Hf₂Bi (C2/m), (001)-oriented surface by RPBE -> adsorption energy of N by RPBE -2.74 eV
YSi2 (P6/mmm), (10-11) surface by RPBE -> adsorption energy of N by RPBE -0.31 eV
NiRhP6 (C2/m), (10-1) surface by RPBE -> adsorption energy of N by RPBE 0.26 eV
B2 RuGa (Pm-3m), (110) surface by RPBE -> adsorption energy of N by RPBE -0.06 eV
OsB (P-6m2), (10-10) surface by RPBE -> adsorption energy of N by RPBE -0.68 eV
Ba₃Al₂Si₂ (Immm), (001)-oriented surface by RPBE -> adsorption energy of N by RPBE -0.31 eV
Mg₂PtGe (P6₃/mmc), (0001)-oriented surface by RPBE -> adsorption energy of N by RPBE 0.01 eV
BaCuSn₃ (Cmmm), (131)-oriented surface by RPBE -> adsorption energy of N by RPBE 1.05 eV
UFe4Al8 (I4/mmm), (100) surface, slab: large by RPBE -> adsorption energy of N by RPBE -1.65 eV, adsorption energy of O by RPBE -1.80 eV, adsorption energy of N less that of O by RPBE 0.15 eV
Li₂Ba₃In₅ (P4/mbm) by RPBE -> adsorption energy of N by RPBE -0.08 eV
BaAg5 (P6/mmm), (10-10) surface by RPBE (remark: relaxed again to a volume 9% larger than its try's) -> adsorption energy of N by RPBE 0.95 eV
LaGaBi₂ (P6/mmm), (303̄1)-oriented surface by RPBE -> adsorption energy of N by RPBE -0.01 eV
L12 Ni3Ge (Pm-3m), (111) surface, slab: large by RPBE -> adsorption energy of N by RPBE 0.25 eV, adsorption energy of O by RPBE 0.52 eV, adsorption energy of N less that of O by RPBE -0.272 eV
Fe2IrGa (F-43m), (110) surface by RPBE -> adsorption energy of N by RPBE -0.26 eV
ThCo₂Ni₃ (Cmmm), (010)-oriented surface by RPBE -> adsorption energy of N by RPBE -1.18 eV
Re3Fe (I4/mmm), (112) surface by RPBE -> adsorption energy of N by RPBE -1.15 eV
Hf₃Ni₄Ge₄ (Immm), (121)-oriented surface by RPBE -> adsorption energy of N by RPBE -0.58 eV
Sc3GaC (Pm-3m), (100) surface by RPBE -> adsorption energy of N by RPBE -2.63 eV
Ba₄Si₂O (P2₁/m), (010)-oriented surface by RPBE -> adsorption energy of N by RPBE -0.74 eV
Mo₂GaC MAX phase (P6₃/mmc), (101̄0)-oriented surface, slab: large by RPBE -> adsorption energy of N by RPBE -0.34 eV, adsorption energy of O by RPBE -0.56 eV, adsorption energy of N less that of O by RPBE 0.216 eV
Sr₃Zn (P4/mmm), (001)-oriented surface by RPBE -> adsorption energy of N by RPBE -0.58 eV
Ca₂ZnAs₂ (Cmc2₁), (130)-oriented surface by RPBE -> adsorption energy of N by RPBE 1.02 eV
CuAl2-type FeGe₂, (001)-oriented surface, slab: large by RPBE -> adsorption energy of N by RPBE 0.77 eV
TbHf2Co9 (R-3m), (0001) surface by RPBE -> adsorption energy of N by RPBE -1.06 eV